Computed values

We ran LAK on r²SCAN geometries on an In atom (neighbours O at 2.06, 2.15, 2.19, 2.23, 2.25 and 2.34 Å; nearest metal Zn at 3.01 Å; 4.73 Å from the defect) at an O vacancy (charge +1; the missing O was bonded to 2 In and 2 Zn; nearest metals In at 2.0 Å, Zn at 2.0 Å, In at 2.5 Å, Zn at 2.6 Å and Zn at 3.5 Å) in amorphous In-Ga-Zn-O (In:Ga:Zn = 1:1:2) (remark: not checked against measurements; a learned potential made the glass; the isotropic part lacks core polarization; this form is never the stable one in HSE06) and found that its isotropic ¹¹⁵In hyperfine coupling is 43.5 MHz, its principal ¹¹⁵In hyperfine value (smallest in size) is 42.9 MHz, its principal ¹¹⁵In hyperfine value (middle in size) is 43.3 MHz and its principal ¹¹⁵In hyperfine value (largest in size) is 44.4 MHz.

We ran PBEsol on o-Hf0.5Zr0.5O2 (Pca2₁, polar) with 3.12% of O sites vacant and uncompensated (zero pressure, single Hf16Zr16O62 SQS realization, lowest switching path found with all atoms free to move independently, 32 f.u.) (remark: not checked against measurements; a path that begins at a vacancy wasn't tried) and found that its switching barrier is 51.2 meV per formula unit.

When gaseous Al(CH3CH(CH3)O)(N(CH3)2)2 is calculated with PBE0-D3(BJ), the dipole moment is 0.89 D, the HOMO energy is -5.93 eV, the theoretical HOMO-LUMO gap is 5.61 eV, the zero-point energy is 691.4 kJ/mol and the standard entropy at 298 K is 525 J/(mol K).

When NiCp2 adsorbed on bare CoSi2(111), ending in a Si-Co-Si trilayer (coverage 0.91 per nm², intact) is calculated with r²SCAN+rVV10 (remark: partly dissociated, with a bond stretched by over 18%), the largest change in C-H bond length on adsorption is 0.098 Å and the largest change in C-C bond length on adsorption is 0.058 Å.

We ran r²SCAN+rVV10 on NH3* on β-Ga2O3(010) fluorinated with 2.9 on-top and 8.7 bridging F per nm² (associative (non-dissociative) adsorption at 0.73 nm⁻²) (remark: the surface is metastable, as it has a lower form; a bond of the surface opens) and found that its net Bader charge on the adsorbate is 0.23 e and its vacuum level shift on adsorption is -0.69 eV.

When zb-Al0.75Sc0.25N with 18.8% of the cations replaced by Be and 6.25% of the N sites left vacant for charge compensation (zero pressure, one Al27Sc12Be9N45 SQS) is calculated with LDA (remark: not checked against measurements), the lattice constant a is 4.367 Å.

When gaseous Ir(cod)⁻ (triplet, anion of: (1,5-cyclooctadiene)iridium) is calculated with ωB97X-D3(BJ), the shortest Ir-C distance (center to ligand) is 2.100 Å and the longest Ir-C distance (center to ligand) is 2.107 Å.

When an adsorbed Rh monomer on the clean (0001) surface of beta-Si3N4 is calculated with PBEsol (remark: the same calculation in r2SCAN+rVV10 missed its lab check on metal adatoms; the surface is metastable, as it has a lower form), the adsorption energy from the free atom (negative if bound) is -5.882 eV.

When an O atom (bonded to 4 Zn at 1.91 to 2.18 Å) in amorphous In-Ga-Zn-O (In:Ga:Zn = 1:1:4) (pristine, quenched model 4) is calculated with LAK on r²SCAN geometries (remark: such values missed their lab check; a learned potential made the glass; the sign means little, as η is near 1), the quadrupole coupling C_Q of ¹⁷O is -1.12 MHz.

When antisite Si on the Os sublattice in osmium monosilicide [Pm-3m, #221] is calculated with RPBE + dilute-defect thermodynamics (remark: not checked against measurements), the effective formation energy at low temperature (stoichiometric crystal) is 2.63 eV.

We ran scalar-relativistic LDA on an isolated Ge⁰–Ag⁰ atom pair (lowest electronic state found, relative to the separated-atom limit) (remark: not checked against measurements) and found that its interaction energy (1.3 Å apart) is 38.63 eV, its interaction energy (1.4 Å apart) is 23.32 eV, its interaction energy (1.5 Å apart) is 13.62 eV, its interaction energy (1.6 Å apart) is 7.435 eV, its interaction energy (1.8 Å apart) is 0.966 eV and its interaction energy (2 Å apart) is -1.590 eV.

We ran rev-vdW-DF2 on the band of the Si-H stretch of SiH bonded to three C (the higher in wavenumber of 2 such; 2 modes per cell) at the reacting site after the step SiH4(g) → SiH3* + H* (at two bonded surface atoms (bare Si and bare C)) on 4H-SiC(11-20) with adsorbed H covering the rest of the surface (supercell cross-section 1.1 nm²) (remark: not checked against measurements; the product may have lower forms) and found that its infrared intensity (per cell, field normal to the surface) is 12 km/mol.